DFT (LDA) gives TlGaCl6 (space group C2) a formation energy of -1.10 eV/atom.
r2SCAN+D3(BJ)+SOC gives Ti5NbC3 (space group P31m, No. 157) a formation energy of -0.73 eV/atom.
r2SCAN+rVV10 gives Sn2CdO3 (space group P21/m, No. 11) a formation energy of -1.28 eV/atom.
AM05 predicts that YGaCO (space group P63mc) has a formation energy of -1.33 eV/atom.